Computed values

Q: What does HSE06 give for double perovskite LiBa2ReO6?
A: The computed minimum vertical gap between the valence and conduction bands is 3.29 eV.